[PET-OMAD-S (machine-learned potential)] Nb2AsP [Pc]: E_form = -0.90 eV/atom
[DFT (PBE)] Sc3B5As8 [Pm], C substituting for As (site 8 of 8), 1 in 16 (remark: doubtful: it includes the strain energy of another functional's geometry): substitution energy = 1.76 eV
[DFT (PBEsol)] cotunnite-type BaH2 (010) surface, 4.1 Å thick film: electron affinity (EA) = 1.56 eV
[revPBE] AlLiS2 (11-20) surface [No. 156], 11.3 Å thick film (remark: doubtful: it includes the strain energy of another functional's geometry): surface energy γ = 0.14 J m-2
[rev-vdW-DF2] MoTaSe4 [No. 164] (remark: doubtful: the average over energy may be far from the value at the Fermi level itself, and can even change the other way): D(E) averaged from about 0.4 eV below to about 0.4 eV above EF = 0.355 states/eV per atom
[DFT (PBEsol)] CoNi [R-3m]: lattice parameter a = 2.439 Å, c-axis lattice parameter = 12.05 Å, mass per unit volume = 9.437 g cm⁻³, mean nearest-neighbor separation = 2.439 Å, separation of the closest pair of atoms = 2.439 Å
[DFT (PBEsol)] NbScSi4 (110) surface [No. 22], 6.4 Å thick film: E_vac − EF = 4.08 eV
[DFT (PBE)] TiMg2GeO6 [No. 146], copper replacing magnesium (CuMg) (site 1 of 2), 1 out of 8: substitution energy = 5.21 eV
[DFT (PBE)] Al2Ru4NbTi [No. 166]: lattice parameter a = 4.342 Å, c-axis lattice parameter = 21.25 Å
[r2SCAN meta-GGA] Sb2SeTe2 [No. 160], 2D sheet, 2-layer-thick film (remark: doubtful): ionization potential = 5.37 eV
[DFT (PBEsol)] HfTa2Ge6 [C222]: volume = 16.2 Å^3/atom
[r2SCAN meta-GGA] WSnO5 [No. 26] (remark: doubtful): effective mass of electrons = 0.44 mₑ